Within r²SCAN, CaYAu5Ga2 [No. 123] is found to have a field gradient Vzz (Ga) of 1.73 ×10²¹ V/m², a field gradient's asymmetry (Ga) of 0.00, a quadrupole coupling size (Ga) of 7.15 MHz and a highest NQR line (Ga) of 3.58 MHz.
Sr2RhC2 [No. 164] was studied in r²SCAN, where its field gradient Vzz (Sr) equals 7.46 ×10²¹ V/m², its field gradient's asymmetry (Sr) equals 0.00, its quadrupole coupling size (Sr) equals 55.0 MHz, its highest NQR line (Sr) equals 9.17 MHz, its field gradient Vzz (Rh) equals -22.5 ×10²¹ V/m² and its field gradient's asymmetry (Rh) equals 0.00.
LaNiSn [No. 62] was studied in r²SCAN, where its field gradient Vzz (La) equals 9.95 ×10²¹ V/m², its field gradient's asymmetry (La) equals 0.90, its quadrupole coupling size (La) equals 49.6 MHz, its highest NQR line (La) equals 9.70 MHz, its field gradient Vzz (Ni) equals -1.72 ×10²¹ V/m² and its field gradient's asymmetry (Ni) equals 0.72.
AgPd2Rh3Se8 [No. 160] was studied in r²SCAN, where its field gradient Vzz (Ag) equals -1.66 ×10²¹ V/m², its field gradient's asymmetry (Ag) equals 0.00, its field gradient Vzz (Rh) equals -3.23 ×10²¹ V/m² and its field gradient's asymmetry (Rh) equals 0.17.
Within r²SCAN, LaSc5 [No. 155] is found to have a field gradient Vzz (La) of 0.39 ×10²¹ V/m², a field gradient's asymmetry (La) of 0.00, a quadrupole coupling size (La) of 1.92 MHz and a highest NQR line (La) of 0.412 MHz.
Within r²SCAN, Na2SrV2O7 [R32] is found to have a field gradient Vzz (Na) of 2.41 ×10²¹ V/m², a field gradient's asymmetry (Na) of 0.00, a quadrupole coupling size (Na) of 6.06 MHz, a highest NQR line (Na) of 3.03 MHz, a field gradient Vzz (Sr) of -3.93 ×10²¹ V/m² and a field gradient's asymmetry (Sr) of 0.00.
ZnSc6S4 [Cmcm] was studied in r²SCAN, where its field gradient Vzz (Zn) equals -1.69 ×10²¹ V/m², its field gradient's asymmetry (Zn) equals 0.90, its quadrupole coupling size (Zn) equals 4.99 MHz and its highest NQR line (Zn) equals 1.34 MHz.
RuIrS4 [No. 14] was studied in r²SCAN, where its field gradient Vzz (Ru) equals -3.91 ×10²¹ V/m², its field gradient's asymmetry (Ru) equals 0.39, its quadrupole coupling size (Ru) equals 43.5 MHz and its highest NQR line (Ru) equals 12.7 MHz.
Within r²SCAN, Mg6PdZn5 [No. 10] is found to have a field gradient Vzz (Pd) of 1.37 ×10²¹ V/m², a field gradient's asymmetry (Pd) of 0.93, a quadrupole coupling size (Pd) of 21.9 MHz and a highest NQR line (Pd) of 5.87 MHz.
Within r²SCAN, Mg2Ir2Ge [No. 127] is found to have a field gradient Vzz (Mg) of 2.14 ×10²¹ V/m², a field gradient's asymmetry (Mg) of 0.35, a quadrupole coupling size (Mg) of 10.3 MHz, a highest NQR line (Mg) of 3.02 MHz, a field gradient Vzz (Ge) of 18.5 ×10²¹ V/m² and a field gradient's asymmetry (Ge) of 0.00.
Within r²SCAN, Pt5Ge2 [C2/c] is found to have a field gradient Vzz (Ge) of 7.09 ×10²¹ V/m², a field gradient's asymmetry (Ge) of 0.67, a quadrupole coupling size (Ge) of 33.6 MHz and a highest NQR line (Ge) of 5.39 MHz.
Within r²SCAN, Ca2PbZrO6 [No. 146] is found to have a field gradient Vzz (Pb) of 5.91 ×10²¹ V/m², a field gradient's asymmetry (Pb) of 0.00, a field gradient Vzz (Zr) of 2.49 ×10²¹ V/m², a field gradient's asymmetry (Zr) of 0.00, a quadrupole coupling size (Zr) of 10.6 MHz and a highest NQR line (Zr) of 3.18 MHz.